Within DFT-r2SCAN, a Ga atom (bonded to 4 O; 2.60 Å from the defect) at interstitial H (charge -1; as a hydroxyl; nearest metals Ga at 2.3 Å, Zn at 2.6 Å, Ga at 2.6 Å, In at 2.8 Å and Zn at 2.9 Å) in amorphous In-Ga-Zn oxide (In:Ga:Zn = 1:4:1) (remark: not checked against measurements; a learned potential made the glass; metals trap two of the electrons, and in HSE06 such forms are almost never as stable as charge +1; includes a lasting rearrangement of the glass; without the cell's charged background, about 0.2 eV higher per unit of positive charge; with the core hole its sign may differ) is found to have a ΔE_B(Ga 1s, initial state) with respect to the pristine-film Ga average of 0.19 eV and an initial-state Ga 1s core-level shift (CLS) from the same atom's binding energy in the pristine structure of 0.02 eV.
Within DFT-r2SCAN, a Ga atom (bonded to 4 O; to 5 O without the defect; 2.32 Å from the defect) at an O vacancy (charge 0; the missing O was bonded to 3 Ga; nearest metals Ga at 1.4 Å, Ga at 1.6 Å, Ga at 2.3 Å, In at 3.2 Å and In at 3.7 Å) in amorphous In-Ga oxide (In:Ga = 1:2) (remark: not checked against measurements; a learned potential made the glass; includes a lasting rearrangement of the glass; with the core hole its sign may differ) is found to have a ΔE_B(Ga 1s, initial state) with respect to the pristine-film Ga average of 0.20 eV and an initial-state Ga 1s core-level shift (CLS) from the same atom's binding energy in the pristine structure of 0.33 eV.
Within DFT-r2SCAN, a Ga atom (bonded to 4 O; 3.39 Å from the defect) at an O vacancy (charge 0; the missing O was bonded to 3 Ga; nearest metals Ga at 1.4 Å, Ga at 1.8 Å, Ga at 2.2 Å, Ga at 3.4 Å and Ga at 3.4 Å) in a-InGaO (In:Ga = 1:5) (remark: not checked against measurements; a learned potential made the glass; with the core hole its sign may differ) is found to have a ΔE_B(Ga 1s, initial state) with respect to the pristine-film Ga average of -0.01 eV and an initial-state Ga 1s core-level shift (CLS) from the same atom's binding energy in the pristine structure of 0.31 eV.
Within DFT-r2SCAN, a Ga atom (bonded to 4 O; 3.28 Å from the defect) at an O vacancy (charge +2; the missing O was bonded to 2 Ga and 1 Zn; nearest metals Zn at 2.4 Å, Ga at 2.5 Å, Ga at 2.8 Å, Ga at 2.9 Å and Zn at 3.3 Å) in a-GaZnO (Ga:Zn = 2:1) (remark: not checked against measurements; a learned potential made the glass; without the cell's charged background, about 0.2 eV higher per unit of positive charge; with the core hole its sign may differ) is found to have a ΔE_B(Ga 1s, initial state) with respect to the pristine-film Ga average of 0.03 eV and an initial-state Ga 1s core-level shift (CLS) from the same atom's binding energy in the pristine structure of -0.12 eV.
A Ga atom (bonded to 4 O; to 5 O without the defect; 2.15 Å from the defect) at an O vacancy (charge +2; the missing O was bonded to 2 In and 2 Ga; nearest metals In at 2.1 Å, Ga at 2.2 Å, In at 2.2 Å, Ga at 2.5 Å and Ga at 3.7 Å) in a-InGaO (In:Ga = 2:1) was studied in DFT-r2SCAN (remark: not checked against measurements; a learned potential made the glass; without the cell's charged background, about 0.2 eV higher per unit of positive charge; with the core hole its sign may differ), where its ΔE_B(Ga 1s, initial state) with respect to the pristine-film Ga average equals 0.23 eV and its initial-state Ga 1s core-level shift (CLS) from the same atom's binding energy in the pristine structure equals 0.44 eV.
Within DFT-r2SCAN, a Ga atom (neighbours O at 1.95, 1.95, 1.97 and 1.97 Å; H at 1.55 Å; nearest metal In at 2.82 Å; 1.55 Å from the defect) at interstitial H (charge -1; as H on metal; nearest metals Ga at 1.5 Å, In at 2.0 Å, In at 2.8 Å, Ga at 3.1 Å and In at 3.5 Å) in a-InGaO (In:Ga = 1:1) (remark: not checked against measurements; a learned potential made the glass; usually not the lowest form at this charge; without the cell's charged background, about 0.2 eV higher per unit of positive charge; with the core hole its sign may differ) is found to have a ΔE_B(Ga 1s, initial state) with respect to the pristine-film Ga average of -0.02 eV and an initial-state Ga 1s core-level shift (CLS) from the same atom's binding energy in the pristine structure of -0.17 eV.
A Ga atom (with a share of the trapped electrons; neighbours O at 1.92, 1.95 and 2.04 Å; nearest metal Ga at 2.52 Å; 1.59 Å from the defect) at an O vacancy (charge 0; the missing O was bonded to 2 Ga and 1 Zn; nearest metals Ga at 1.2 Å, Ga at 1.6 Å, Zn at 2.5 Å, Ga at 3.1 Å and Ga at 3.3 Å) in a-GaZnO (Ga:Zn = 5:1) was studied in DFT-r2SCAN (remark: not checked against measurements; a learned potential made the glass; with the core hole its sign may differ), where its ΔE_B(Ga 1s, initial state) with respect to the pristine-film Ga average equals 0.37 eV and its initial-state Ga 1s core-level shift (CLS) from the same atom's binding energy in the pristine structure equals -0.01 eV.
Within DFT-r2SCAN, a Ga atom (bonded to 4 O; 3.40 Å from the defect) at an O vacancy (charge +2; the missing O was bonded to 1 In and 3 Ga; nearest metals In at 2.0 Å, Ga at 2.3 Å, Ga at 2.3 Å, Ga at 2.6 Å and Ga at 3.4 Å) in In-Ga-Zn oxide (amorphous, 1:2:1 metal atomic ratio) (remark: not checked against measurements; a learned potential made the glass; includes a lasting rearrangement of the glass; without the cell's charged background, about 0.2 eV higher per unit of positive charge; with the core hole its sign may differ) is found to have a ΔE_B(Ga 1s, initial state) with respect to the pristine-film Ga average of 0.06 eV and an initial-state Ga 1s core-level shift (CLS) from the same atom's binding energy in the pristine structure of -0.16 eV.
Within DFT-r2SCAN, a Ga atom (bonded to 4 O; 3.73 Å from the defect) at interstitial H (charge +1; as a hydroxyl; nearest metals Ga at 2.5 Å, Zn at 2.6 Å, Zn at 2.7 Å, Ga at 2.8 Å and Zn at 3.0 Å) in a-GaZnO (Ga:Zn = 1:2) (remark: not checked against measurements; a learned potential made the glass; includes a lasting rearrangement of the glass; without the cell's charged background, about 0.2 eV higher per unit of positive charge; with the core hole its sign may differ) is found to have a ΔE_B(Ga 1s, initial state) with respect to the pristine-film Ga average of 0.26 eV and an initial-state Ga 1s core-level shift (CLS) from the same atom's binding energy in the pristine structure of -0.09 eV.
Within DFT-r2SCAN, a Ga atom (bonded to 4 O; 2.87 Å from the defect) at interstitial H (charge +1; as a hydroxyl; nearest metals Ga at 2.4 Å, In at 2.6 Å, Zn at 2.7 Å, Ga at 2.9 Å and Zn at 3.4 Å) in amorphous InGaZnO4 of low density (5.24 g/cm³) (remark: not checked against measurements; a learned potential made the glass; without the cell's charged background, about 0.2 eV higher per unit of positive charge; with the core hole its sign may differ) is found to have a ΔE_B(Ga 1s, initial state) with respect to the pristine-film Ga average of 0.23 eV and an initial-state Ga 1s core-level shift (CLS) from the same atom's binding energy in the pristine structure of 0.20 eV.
A Ga atom (bonded to 4 O; 3.36 Å from the defect) at interstitial H (charge +1; as a hydroxyl; nearest metals In at 2.8 Å, Zn at 2.8 Å, In at 2.9 Å, Ga at 3.4 Å and In at 3.7 Å) in amorphous In-Ga-Zn oxide (In:Ga:Zn = 10:1:1) was studied in DFT-r2SCAN (remark: not checked against measurements; a learned potential made the glass; includes a lasting rearrangement of the glass; without the cell's charged background, about 0.2 eV higher per unit of positive charge; with the core hole its sign may differ), where its ΔE_B(Ga 1s, initial state) with respect to the pristine-film Ga average equals 0.04 eV and its initial-state Ga 1s core-level shift (CLS) from the same atom's binding energy in the pristine structure equals 0.16 eV.
Within DFT-r2SCAN, a Ga atom (bonded to 4 O; 3.92 Å from the defect) at interstitial H (charge -1; as a hydroxyl; nearest metals Zn at 2.4 Å, Zn at 2.4 Å, Zn at 2.6 Å, Zn at 2.7 Å and Zn at 3.2 Å) in a-GaZnO (Ga:Zn = 1:1) (remark: not checked against measurements; a learned potential made the glass; metals trap two of the electrons; includes a lasting rearrangement of the glass; without the cell's charged background, about 0.2 eV higher per unit of positive charge; with the core hole its sign may differ) is found to have a ΔE_B(Ga 1s, initial state) with respect to the pristine-film Ga average of -0.40 eV and an initial-state Ga 1s core-level shift (CLS) from the same atom's binding energy in the pristine structure of 0.23 eV.
A Ga atom (bonded to 4 O; 3.73 Å from the defect) at an O vacancy (charge +2; the missing O was bonded to 1 In and 2 Ga; nearest metals Ga at 1.9 Å, Ga at 2.1 Å, In at 2.1 Å, In at 3.3 Å and Ga at 3.5 Å) in In-Ga-Zn oxide (amorphous, 3:2:1 metal atomic ratio) was studied in DFT-r2SCAN (remark: not checked against measurements; a learned potential made the glass; includes a lasting rearrangement of the glass; without the cell's charged background, about 0.2 eV higher per unit of positive charge; with the core hole its sign may differ), where its ΔE_B(Ga 1s, initial state) with respect to the pristine-film Ga average equals 0.89 eV and its initial-state Ga 1s core-level shift (CLS) from the same atom's binding energy in the pristine structure equals 0.63 eV.